DFT results

Compound, Symmetry, Case, Theory, Remark, Result
InGa5Sb29, "P3m1, trigonal", -, r²SCAN+rVV10, -, formation energy -0.03 eV/atom
Al23SnB8N32, "P1, triclinic", -, r²SCAN, -, formation energy -1.26 eV/atom
Hf6Pb4B3, "R-3m, rhombohedral", -, r²SCAN, -, density 12.28 g/cm³; energy above competing phases 32 meV/atom; cohesive energy 5.72 eV/atom; states at Fermi level 0.25 per eV per atom
Ga2AlN3, I-4m2, (101) surface, r²SCAN, may be polar, surface energy 2.83 J/m2
Rb7InTe4, "R-3m, rhombohedral", -, HSE, -, theoretical band gap 2.12 eV
Ca4In2Te5, "P-3m1, trigonal", -, r²SCAN, -, formation energy -1.44 eV/atom
RbHgBr3, "P4/mmm, tetragonal", -, r²SCAN+rVV10, -, shear modulus 11 GPa; Young's modulus 29 GPa
Cs2SnTe4, "P-1, triclinic", -, "r²SCAN+rVV10, with faces that a learned potential relaxed and DFT didn't", -, "formation energy of a 5 nm particle, from slabs that a learned potential relaxed and DFT didn't -0.678 eV per atom"